Computed values

Sc5Sn3 (P63/mcm, hexagonal) was studied in optB88-vdW, where its formation energy equals -0.70 eV/atom. TiCl4 (P21/c) was studied in HSE06+D3, where its formation energy equals -1.74 eV/atom. Within RPBE, orthorhombic calcium chloride (Pnnm, orthorhombic) is found to have a formation energy of -2.38 eV/atom. When it is measured, the formation enthalpy is -795.8 kJ/mol, or -2.749 eV/atom. filled skutterudite CeRu4Sb12 was studied in HSE06+D3, where its formation energy equals -0.55 eV/atom.